Computed values

We ran r²SCANh on FeSbO₄ (P2/c) and found that its heat of formation is -1.61 eV atom⁻¹.
We ran r²SCAN+rVV10 on GeS (P2₁/m) and found that its heat of formation is -0.26 eV atom⁻¹. Experimentally, GeS (Pnma) has a formation enthalpy of -69 kJ/mol, or -0.358 eV/atom (298 K).
When NaPtAsS₂ (Pca2₁) is calculated with rev-vdW-DF2, the heat of formation is -0.65 eV atom⁻¹.
We ran DFT-r2SCAN on Nb₄V₆Pt₅B₁₈ (P3̄m1) and found that its heat of formation is -0.65 eV atom⁻¹.